Cs2PtH6 (Fm-3m): theory against experiment

Lattice constant a: calculated: PBEsol 8.839 Å; HSE06 9.002 Å | measured: 8.95 Å